Zr3Br2Cl4 (P3m1) | hybrid DFT (HSE06) | calculated VBM–CBM gap: 1.02 eV